Ag2MgSnSe4 in I-4, pair: Ag Mg
functional: PET-MAD, in a cluster expansion on structures that the potential relaxed and DFT didn't
disordering temperature by a learned potential's cluster expansion: 700 K
temperature of full disorder by a learned potential's cluster expansion: 1480 K
share of antisites at 1000 K by a learned potential's cluster expansion: 57.1 %
ordering energy by a learned potential's cluster expansion: 21 meV per atom

MgHgZn2Se4 in I-4, pair: Hg Zn
functional: PET-MAD, in a cluster expansion on structures that the potential relaxed and DFT didn't
disordering temperature by a learned potential's cluster expansion: 250 K
temperature of full disorder by a learned potential's cluster expansion: 260 K
share of antisites at 1000 K by a learned potential's cluster expansion: 65.2 %
ordering energy by a learned potential's cluster expansion: 6 meV per atom

Lu4 S3 Si1 in I4/mmm, no. 139, pair: S Si
functional: PET-MAD, in a cluster expansion on structures that the potential relaxed and DFT didn't
disordering temperature by a learned potential's cluster expansion: 470 K
temperature of full disorder by a learned potential's cluster expansion: 530 K
share of antisites at 1000 K by a learned potential's cluster expansion: 75 %
ordering energy by a learned potential's cluster expansion: 26 meV per atom

Hf1 Mo6 Ta5 in Immm, no. 71, pair: Mo Ta
functional: PET-MAD, in a cluster expansion on structures that the potential relaxed and DFT didn't
disordering temperature by a learned potential's cluster expansion: 1760 K
temperature of full disorder by a learned potential's cluster expansion: 3310 K
share of antisites at 1000 K by a learned potential's cluster expansion: 1.7 %
ordering energy by a learned potential's cluster expansion: 91 meV per atom